Computed values

Calculations on Ho3In5 [Cmcm] with r²SCAN yield a mean Bader charge on holmium atoms of 1.40 e and a mean Bader charge on indium atoms of -0.84 e.
With r²SCAN, we obtain for La6Rh2O [P21/c] a NN La–O separation of 2.53 Å and a NN La–Rh separation of 2.73 Å.
Calculations on monoclinic Tl2MgUSe4 [P2/m] with r²SCAN+rVV10 yield a mean Bader charge on thallium atoms of 0.56 e, a mean Bader charge on magnesium atoms of 1.68 e, a mean Bader charge on uranium atoms of 1.96 e and a mean Bader charge on selenium atoms of -1.19 e.
With r²SCAN, we obtain for tetragonal Mn4CoPt15 [P4/mmm] a formation energy per atom of -0.44 eV per atom.
Calculations on monoclinic Rb2BaZn2O4 [C2/m] with r²SCAN yield a mean Bader charge on rubidium atoms of 0.82 e, a mean Bader charge on barium atoms of 1.52 e, a mean Bader charge on zinc atoms of 1.15 e and a mean Bader charge on oxygen atoms of -1.36 e.
Calculations on monoclinic LaAcCuS4 [P2_1/m] with r²SCAN yield a lanthanum 5d occupation number per atom of 1.8, a lanthanum 4f occupation number per atom of 0.2, a band center ε_4f − EF of occupied La states of -2.09 eV, a copper 3d occupation number per atom of 9.6, a band center ε_3d − EF of occupied Cu states of -2.68 eV and an actinium 6d occupation number per atom of 1.8.
With r²SCAN+rVV10, we obtain for triclinic C12H23Al2NO [P-1] an E above hull of 229 meV/atom, a crystal binding energy relative to isolated atoms of 4.33 eV per atom and a ρ_calc of 1.18 g/cm³.
With r²SCAN+U, we obtain for triclinic SrPb2CrF8 [P-1] an E above hull of 62 meV/atom, a ρ_calc of 6.03 g/cm³ and an energy of formation including the spin-orbit interaction of -2.940 eV per atom.